{"compound": "surface reaction Al(C₂H₅)₃Br* + ZrBr₃* → Al(C₂H₅)₂Br* + Zr(C₂H₅)Br₃* on an Al-terminated (110) slab of D0_23 ZrAl₃", "method": "harmonic transition-state theory on rev-vdW-DF2", "remark": "this method missed its lab check on barriers", "log10 of the forward rate constant in s⁻¹ at 200 °C, per site at unit coverages": 8.6, "log10 of the forward rate constant in s⁻¹ at 300 °C, per site at unit coverages": 9.2, "log10 of the forward rate constant in s⁻¹ at 400 °C, per site at unit coverages": 9.7, "log10 of the reverse rate coefficient in s⁻¹ per surface site at 300 °C, for unit coverages of the reacting species": 1.1}
{"compound": "otherwise clean InN(10-10)", "system": "reaction NH2* → NH* + H* (decomposition of an adsorbed fragment; the group's H moves to a surface N atom that is three or more bonds from its site, and its N atom bonds to a surface In atom that is two bonds from its site) at two bonded surface atoms (In-NH2 and N-H), 1.61 nm² cell", "method": "r2SCAN+rVV10", "remark": "the surface rearranged as it relaxed", "Bader charge of the reacting In atom at the transition state [e]": 1.55, "Bader charge of the reacting H atom at the transition state [e]": 0.45}
{"compound": "monoclinic HfO₂", "system": "(Nb_Hf + S_O) complex, charge -1, spin 1, on the O site with 3 Hf at a mean 2.08 Å, about C1 symmetry, nucleus: Hf with 6 O at 2.03 to 2.26 Å and 1 S at 2.53 Å, 3.48 Å from the atom with the most spin", "method": "r2SCAN on HSE06 geometries", "local spin population from Voronoi analysis [electrons]": 0.012}
{"compound": "HfZrO4", "space_group": "Pc", "system": "Al on Zr's site next to interstitial H, net spin 1 μB at charge +1 and 0 μB at charge 0", "method": "r2SCAN", "remark": "the same atoms are lower as another defect; one charge would lose its carrier to a band", "total mass-weighted distortion ΔQ (+1/0) [amu^½ Å]": 3.22, "maximum displacement of any atom between the q = +1 and q = 0 geometries [Å]": 0.30}